Calculated properties

With DFT-PBEsol, we obtain for V4C2AsSe [P-6m2] (remark: without LO-TO splitting) a highest zone-center phonon frequency of 668 cm⁻¹.